Computed values

PbCdI2Br2 [C2/m] / r2SCAN+rVV10 shifted to the HSE06 gap / refractive index in the long-wavelength limit: 2.23 / high-frequency dielectric constant ε$_∞$: 4.98 / index of refraction at 589 nm: 2.35 / birefringence Δn at long wavelengths: 0.102 / Δn(589 nm): 0.126 / reciprocal dispersive power: 14
CsKSb2O4 [C2] / r2SCAN shifted to the HSE06 gap / refractive index in the long-wavelength limit: 1.85 / high-frequency dielectric constant ε$_∞$: 3.43 / index of refraction at 589 nm: 1.91 / birefringence Δn at long wavelengths: 0.145 / Δn(589 nm): 0.162 / reciprocal dispersive power: 20
CuPt2S4 [P2/m] / r2SCAN shifted to the HSE06 gap / refractive index in the long-wavelength limit: 3.84 / high-frequency dielectric constant ε$_∞$: 14.8 / index of refraction at 589 nm: 4.84 / birefringence Δn at long wavelengths: 0.755 / Δn(589 nm): 1.103 / optical absorption edge at 1 μm⁻¹ (direct transitions only): 1.41 eV
C$_{14}$H$_{10}$N$_4$S$_2$ [P2$_1$/c, No. 14] / r2SCAN+rVV10 shifted to the HSE06 gap / refractive index in the long-wavelength limit: 2.00 / high-frequency dielectric constant ε$_∞$: 4.01 / index of refraction at 589 nm: 2.19 / birefringence Δn at long wavelengths: 0.643 / Δn(589 nm): 0.943 / reciprocal dispersive power: 4.5
CrI$_2$ [C2/m, No. 12] / r2SCAN+U+rVV10 shifted to the HSE06 gap / refractive index in the long-wavelength limit: 2.16 / high-frequency dielectric constant ε$_∞$: 4.65 / index of refraction at 589 nm: 2.27 / birefringence Δn at long wavelengths: 0.209 / Δn(589 nm): 0.246 / optical absorption edge at 1 μm⁻¹ (direct transitions only): 2.56 eV
UAc$_2$Cs$_2$S$_6$ [C2/m, No. 12] / r2SCAN+rVV10 shifted to the HSE06 gap / refractive index in the long-wavelength limit: 1.97 / high-frequency dielectric constant ε$_∞$: 3.89 / index of refraction at 589 nm: 2.03 / birefringence Δn at long wavelengths: 0.112 / Δn(589 nm): 0.133 / reciprocal dispersive power: 22
PaAuKTe$_3$ [Cmcm, No. 63] / r2SCAN+rVV10 shifted to the HSE06 gap / refractive index in the long-wavelength limit: 2.75 / high-frequency dielectric constant ε$_∞$: 7.56 / index of refraction at 589 nm: 3.01 / birefringence Δn at long wavelengths: 0.245 / Δn(589 nm): 0.262 / optical absorption edge at 1 μm⁻¹ (direct transitions only): 1.75 eV
Mo$_6$ZrCs$_8$O$_{24}$ [C2/m, No. 12] / r2SCAN shifted to the HSE06 gap / refractive index in the long-wavelength limit: 1.82 / high-frequency dielectric constant ε$_∞$: 3.32 / index of refraction at 589 nm: 1.86 / birefringence Δn at long wavelengths: 0.025 / Δn(589 nm): 0.026 / reciprocal dispersive power: 34